According to DFT-r2SCAN, orthorhombic Zr2NbAl in Cmcm, no. 63 has an interband contribution to ε_2 at 0.5 eV of 112, an interband contribution to ε_2 at 0.75 eV of 72, an interband contribution to ε_2 at 1 eV of 35, an interband contribution to ε_2 at 1.25 eV of 23, an interband contribution to ε_2 at 1.5 eV of 22 and an interband contribution to ε_2 at 2 eV of 22.
At the r2SCAN shifted to the HSE06 gap level, rhombohedral Li3YSe3 in R-3, no. 148 shows a direct absorption onset at α = 1 μm⁻¹ of 3.80 eV, a theoretical energy difference ΔE (absorption onset minus band gap) of 0.39 eV, a direct absorption onset at α = 10 μm⁻¹ of 4.09 eV, a 589 nm absorption coefficient due to k-conserving transitions of 0.00 per μm and a photovoltaic efficiency limit of a 0.5 μm film from direct optical transitions of 0.2 %.
At the DFT-r2SCAN level, orthorhombic La6Pd5Ag in Immm, no. 71 shows a density of electronic states at ε_F of 0.85 per eV per atom.
At the DFT-r2SCAN level, RuPd8 in I4/mmm shows an absorption cross section per unit volume of a small sphere in water from 400 to 700 nm of 12 μm²/μm³ and an absorption cross section per unit volume of a small sphere in water from 700 to 1350 nm of 2.7 μm²/μm³.
At the DFT-r2SCAN level, orthorhombic Mg4GaSi3 in Pmm2, no. 25 shows a density of electronic states at ε_F of 0.33 per eV per atom.
At the DFT-r2SCAN level, the 119Sn Mössbauer spectrum of orthorhombic CuScSnS3 in Pnma, no. 62 shows an isomer shift at Sn nuclei (CaSnO3 or SnO2 standard) of 4.00 mm/s, a quadrupole splitting ΔE_Q of Sn of -0.08 mm/s, a Sn-site V_zz of 0.90 ×10²¹ V/m² and an EFG asymmetry parameter η at the Sn site of 0.82.
According to DFT-HSE06, orthorhombic Cs2InTiCl6 in Immm, no. 71 has a theoretical minimum direct energy gap of 2.52 eV.
At the DFT-HSE06 level, orthorhombic Cs2NpTe3 in Cmcm, no. 63 shows a theoretical minimum direct energy gap of 0.51 eV.